{"compound": "CaMnSe2", "space_group": "R-3m", "method": "derived from the RPA on the spins' coupling (on r2SCAN+U's orbitals)", "remark": "too small to rank the orders", "E_FM − E_AFM for the lowest antiparallel configuration (RPA) [meV per magnetic atom]": -1.3}
{"compound": "RbFeP2O7", "space_group": "P21/c", "method": "derived from the RPA on the spins' coupling (on r2SCAN+U's orbitals)", "E_FM − E_AFM for the lowest antiparallel configuration (RPA) [meV per magnetic atom]": 6}
{"compound": "Mn3V2O8", "space_group": "Cmce", "method": "derived from the RPA on the spins' coupling (on r2SCAN+U's orbitals)", "E_FM − E_AFM for the lowest antiparallel configuration (RPA) [meV per magnetic atom]": 23}
{"compound": "Ti2V4O9", "space_group": "P-3c1", "method": "derived from the RPA on the spins' coupling (on r2SCAN+U's orbitals)", "E_FM − E_AFM for the lowest antiparallel configuration (RPA) [meV per magnetic atom]": 92}
{"compound": "Mn4O(PO4)2", "space_group": "P21/c", "method": "derived from the RPA on the spins' coupling (on r2SCAN+U's orbitals)", "E_FM − E_AFM for the lowest antiparallel configuration (RPA) [meV per magnetic atom]": 31}
{"compound": "RbCrF6", "space_group": "R-3", "method": "derived from the RPA on the spins' coupling (on r2SCAN+U's orbitals)", "remark": "too small to rank the orders", "E_FM − E_AFM for the lowest antiparallel configuration (RPA) [meV per magnetic atom]": 0.0}
{"compound": "SnVO4", "space_group": "Cmmm", "method": "derived from the RPA on the spins' coupling (on r2SCAN+U's orbitals)", "remark": "too small to rank the orders", "E_FM − E_AFM for the lowest antiparallel configuration (RPA) [meV per magnetic atom]": -1}
{"compound": "AgCu2F6", "space_group": "C2/m", "method": "derived from the RPA on the spins' coupling (on r2SCAN+U's orbitals)", "E_FM − E_AFM for the lowest antiparallel configuration (RPA) [meV per magnetic atom]": 13}
{"compound": "Mn3WO6", "space_group": "R-3", "method": "derived from the RPA on the spins' coupling (on r2SCAN+U's orbitals)", "E_FM − E_AFM for the lowest antiparallel configuration (RPA) [meV per magnetic atom]": 14}
{"compound": "orthorhombic NaMnO2", "method": "derived from the RPA on the spins' coupling (on r2SCAN+U's orbitals)", "E_FM − E_AFM for the lowest antiparallel configuration (RPA) [meV per magnetic atom]": 73}
{"compound": "FeVSbO6", "space_group": "P42nm", "method": "derived from the RPA on the spins' coupling (on r2SCAN+U's orbitals)", "E_FM − E_AFM for the lowest antiparallel configuration (RPA) [meV per magnetic atom]": 23}
{"compound": "OsBr2F2", "space_group": "Cmmm", "method": "derived from the RPA on the spins' coupling (on r2SCAN+U's orbitals)", "E_FM − E_AFM for the lowest antiparallel configuration (RPA) [meV per magnetic atom]": 29}
{"compound": "Al2VO5", "space_group": "Cmcm", "method": "derived from the RPA on the spins' coupling (on r2SCAN+U's orbitals)", "remark": "too small to rank the orders", "E_FM − E_AFM for the lowest antiparallel configuration (RPA) [meV per magnetic atom]": -0.1}
{"compound": "MnC6O2N6H8", "space_group": "C2/m", "method": "derived from the RPA on the spins' coupling (on r2SCAN+U's orbitals)", "remark": "too small to rank the orders", "E_FM − E_AFM for the lowest antiparallel configuration (RPA) [meV per magnetic atom]": -0.4}
{"compound": "CaMoO3", "space_group": "Pnma", "method": "derived from the RPA on the spins' coupling (on r2SCAN+U's orbitals)", "E_FM − E_AFM for the lowest antiparallel configuration (RPA) [meV per magnetic atom]": 136}
{"compound": "Sr2VO(PO4)2", "space_group": "Cc", "method": "derived from the RPA on the spins' coupling (on r2SCAN+U's orbitals)", "remark": "too small to rank the orders", "E_FM − E_AFM for the lowest antiparallel configuration (RPA) [meV per magnetic atom]": 0.3}